{"compound": "intermetallic PtCu3Al6", "space_group": "Pm, #6", "system": "-1% uniaxial strain along [001]", "method": "DFT-LDA", "density of states within about 0.2 eV of the Fermi level [states/eV per atom]": 0.263}
{"compound": "zinc lanthanum oxide (ZnLa2O4)", "space_group": "I4/mmm, #139", "method": "DFT (PBEsol)", "computed smallest direct gap [eV]": 2.480}
{"compound": "Eu3In2O5F2", "space_group": "I4/mmm, #139", "method": "r2SCAN meta-GGA", "largest spin moment on one atom [μB]": 6.919}
{"compound": "In2Ga2P3As", "space_group": "R3m, #160", "system": "+3% uniaxial strain along [0001]", "method": "PET-OMat-S (machine-learned potential)", "volume [Å³/atom]": 24.8}